Compound & System & Functional & Remark & ¹¹⁵In NQCC (C_Q) [MHz] \\
\hline
amorphous InGaZnO4 & In atom (bonded to 4 O at 2.06 to 2.10 Å), defect-free, quenched sample 7 & HSE06 on r²SCAN geometries & such values missed their lab check, which had only other elements; a learned potential made the glass; the sign means little, as η is near 1 & 191 \\